When cyclo-[CH2CH2CH2CHCHCH] on Si-terminated Mo5Si3(110) is calculated with r2SCAN+rVV10//rev-vdW-DF2 (remark: the same calculation in rev-vdW-DF2 missed its lab check), the formation energy (against CH4(g) and H2(g)) is 5.15 eV.
When an O vacancy near the interface of amorphous HfO2 on amorphous InGaZn4O7 (4.0 Å into the amorphous InGaZn4O7 from interface 1, at a site bonded to 1 In + 3 Zn, Fermi level at the VBM of amorphous InGaZn4O7, against O2 molecules) is calculated with hybrid DFT (HSE06) (remark: one site in one model; a nearby site is lower; a lower state of another sort isn't counted; not converged with the cell's size; a lower structure may be missing; not checked against measurements), the formation energy (charge +2) is -1.49 eV.
We ran RPBE//rev-vdW-DF2 on Co(0001) with adsorbed CCNH2 (remark: the same calculation in rev-vdW-DF2 missed its lab check) and found that its formation energy (against CH4(g), NH3(g) and H2(g)) is 3.87 eV.
We ran HSE06 (relaxed in HSE06) on interstitial F in amorphous In-Ga-Zn oxide (In:Ga:Zn = 2:2:1) (at a site where it rests at charge -1 as a fluoride ion, with F bonded to In at 2.20 Å, In at 2.28 Å, Zn at 2.29 Å, Fermi level at the conduction band minimum, against ½F2) (remark: a learned potential made the glass; not checked against measurements; one site in one model) and found that its formation energy (charge -1) is -2.94 eV.
We ran hybrid DFT (HSE06) on a substitutional fluorine impurity (F_O) in amorphous In-Ga-Zn-O of composition In:Ga:Zn = 2:3:1 (on a fourfold O site with Ga (1.86, 2.06 Å) and In (2.20, 2.23 Å) neighbors in the pristine host, Fermi energy at the conduction band edge, with respect to ½F2 and ½O2) (remark: a learned potential made the glass; not checked against measurements; one site in one model) and found that its formation energy (charge +1) is 0.08 eV.
We ran HISS on F_i in amorphous InGaZnO4 generated with a cooling rate of 3 K/ps (site of a twofold-coordinated fluoride anion at charge -1, F–Ga and F–In distances of 1.94 and 2.17 Å respectively, Fermi energy at the conduction band edge, with respect to ½F2) (remark: a learned potential made the glass; not checked against measurements; one site in one model; includes a lasting rearrangement of the glass) and found that its formation energy (charge -1) is -3.80 eV.
When Al(N(CH3)2) adsorbed on Al-terminated θ-CuAl2(001) is calculated with optB88-vdW//rev-vdW-DF2 (remark: the same calculation in rev-vdW-DF2 missed its lab check), the formation energy (against Al(s), CH4(g), NH3(g) and H2(g)) is 0.80 eV.
We ran rev-vdW-DF2 on Mo(111) with adsorbed CH2CH (remark: this method missed its lab check) and found that its formation energy (against CH4(g) and H2(g)) is 1.28 eV.
When vacant O site in amorphous In–Ga oxide (In:Ga = 3:1) (mean over sites, EF = E_CBM, vs. ½O2) is calculated with DFT (r2SCAN) (remark: a learned potential made the glass; not checked against measurements; some of its traps are shallow in r2SCAN, and may ionise in a larger cell), the formation energy (charge 0) is 3.73 eV.
When adsorbed cyclo[CCHCHCHCHCH] on the Ru/Si-terminated CsCl-type RuSi(110) surface is calculated with r2SCAN+rVV10//rev-vdW-DF2 (remark: the same calculation in rev-vdW-DF2 missed its lab check), the formation energy (against CH4(g) and H2(g)) is 7.02 eV.
When Ni(111) with adsorbed Ni(NO) is calculated with RPBE//rev-vdW-DF2 (remark: the same calculation in rev-vdW-DF2 missed its lab check; a ligand is bound by another atom than usual), the formation energy (against Ni(s), NH3(g), H2O(g) and H2(g)) is 3.37 eV.
When oxygen interstitial defect in a-Ga-Zn-O, Ga/Zn = 2/1 (peroxo site, q = 0 geometry: d(O–Ga) = 1.89 Å, d(O–Zn) = 2.22 Å, d(O′–Ga) = 1.86 Å, d(O′–Zn) = 2.05 Å, EF = EC, vs. ½O2) is calculated with HISS (remark: a learned potential made the glass; not checked against measurements, and a related check on crystals missed; one site in one model), the formation energy (charge 0) is 1.01 eV and the formation energy (charge -2) is -3.01 eV.
We ran rev-vdW-DF2 on adsorbed SiF2I on Si-terminated CoSi2(111) (remark: this method missed its lab check) and found that its formation energy (against HF(g), SiH4(g), HI(g) and H2(g)) is -4.22 eV.
We ran optB88-vdW//rev-vdW-DF2 on CH3CCHCCH adsorbed on Al/Co-terminated CoAl(110) (remark: the same calculation in rev-vdW-DF2 missed its lab check) and found that its formation energy (against CH4(g) and H2(g)) is 4.61 eV.
We ran optB88-vdW//rev-vdW-DF2 on cyclic CCH(O)CH2CHCHCH adsorbed on the Ru(10-11) surface (remark: the same calculation in rev-vdW-DF2 missed its lab check) and found that its formation energy (against H2O(g), CH4(g) and H2(g)) is 4.75 eV.
When fluorine interstitial defect in a-In-Ga-O, In/Ga = 1/1 (fluoride site at q = -1, F–In bond lengths 2.22, 2.35 and 2.53 Å, EF at the CBM, referenced to ½F2) is calculated with DD-PBE0 (remark: a learned potential made the glass; not checked against measurements; one site in one model), the formation energy (charge -1) is -3.14 eV.
We ran rev-vdW-DF2 on CH3C adsorbed on the Si-terminated TiSi(210) surface (b < c < a) (remark: this method missed its lab check) and found that its formation energy (against CH4(g) and H2(g)) is 1.65 eV.
When N on O's site in amorphous In-Ga-Zn oxide (In:Ga:Zn = 5:1:3) (at an O site originally bonded to Ga at 1.85 Å, Zn at 1.94 Å, Zn at 1.95 Å, Fermi level at the conduction band minimum, against ½N2 and ½O2) is calculated with HSE06 (relaxed in HSE06) (remark: a learned potential made the glass; not checked against measurements, and a related check on crystals missed; one site in one model), the formation energy (charge +1) is 5.14 eV, the formation energy (charge 0) is 4.37 eV and the formation energy (charge -1) is 3.57 eV.
We ran rev-vdW-DF2 on Cu(111) with adsorbed BHI (remark: this method missed its lab check; some starts fell apart, so it may be short-lived) and found that its formation energy (against BH3(g), HI(g) and H2(g)) is -1.63 eV.
We ran hybrid DFT (HSE06) on substitutional N on the O site in amorphous In-Ga-O (In:Ga = 2:1) (site-averaged, Fermi level at the conduction band minimum (n-type limit), ½N2 and ½O2 references) (remark: a learned potential made the glass; not checked against measurements, and a related check on crystals missed) and found that its formation energy (charge +1) is 5.20 eV and its formation energy (charge -1) is 4.10 eV.
We ran rev-vdW-DF2 on Rh(211) with adsorbed CH3CH2CH2 (remark: this method missed its lab check) and found that its formation energy (against CH4(g) and H2(g)) is 1.11 eV.
We ran optB88-vdW//rev-vdW-DF2 on adsorbed PH on Al/Rh-terminated RhAl(110) (remark: the same calculation in rev-vdW-DF2 missed its lab check) and found that its formation energy (against PH3(g) and H2(g)) is -1.10 eV.
When Cp adsorbed on Si-terminated C54-TiSi2(111) is calculated with r2SCAN+rVV10//rev-vdW-DF2 (remark: the same calculation in rev-vdW-DF2 missed its lab check; the surface itself rearranges), the formation energy (against CH4(g) and H2(g)) is 6.04 eV.
When near-interfacial H_i defect in an a-HfO2/a-In2O3 stack (site in a-In2O3 at 6.8 Å from interface no. 2, bound to 1 O in the +1 state and to 2 In in the -1 state, Fermi energy at the a-In2O3 valence band edge, vs. H2 molecules) is calculated with hybrid DFT (HSE06) (remark: one site in one model; not checked against measurements), the formation energy (charge +1) is -3.47 eV.